{"compound": "Sc-Pt-Sn compound Sc4Pt3Sn", "space_group": "R-3m, rhombohedral", "method": "DFT-r2SCAN", "shear modulus μ [GPa]": 29.9, "E [GPa]": 83.3, "Poisson's coefficient ν": 0.39, "density [g/cm3]": 9.75, "B [GPa]": 127, "elastic anisotropy index Aᵁ": 0.45}
{"compound": "calcium cadmium uranium sulfide (Ca2CdUS6)", "space_group": "R3, rhombohedral", "method": "r2SCAN+rVV10", "valence-band separation Ev1 − Ev2 [eV]": 0.01}